{"compound": "sapphire (Al2O3)", "system": "Br on the O site", "method": "HSE", "remark": "a further charge may be stable; a lower state may be missing; this method missed its lab check", "lowest stable net charge [e]": -1}
{"compound": "amorphous InGaZnO4 of low density (4.75 g/cm³)", "system": "O atom (bonded to 3 In and 1 Ga; 3.37 Å from the defect) at an O vacancy with one H 3.0 Å away (charge -1; as H on metal; the missing O was bonded to 2 In and 1 Zn; the metals nearest to the vacant site are In at 1.4 Å, In at 2.4 Å, Zn at 2.6 Å, Ga at 3.1 Å and In at 3.7 Å)", "method": "LAK on r²SCAN geometries", "remark": "such values missed their lab check; a learned potential made the glass; metals trap two of the electrons, and in HSE06 such forms are almost never as stable as charge +1", "oxygen-17 quadrupolar coupling C_Q [MHz]": 2.42}